Simulation summary

[SCAN+rVV10] LiTlGeF6 (P312) (remark: doubtful: it includes the strain energy of another functional's geometry): ΔH_f = -2.70 eV/atom
[r²SCAN] KRuF6 (P312): ΔH_f = -2.36 eV/atom
[LDA] Ti2Rh6B (Fm-3m): ΔH_f = -0.71 eV/atom
[HSE] In2AsBi (I-42d): ΔH_f = -0.19 eV/atom